1. otavite (CdCO₃) (R3̄c): PBE0@PBE calculated energy band gap 5.18 eV